DFT results

Calculations on SrO$_{2}$ in I4/mmm (compare: structure) with BEEF-vdW against the same structure relaxed again yield an energy in BEEF-vdW above the lower structure in its try's report of 35 meV per atom.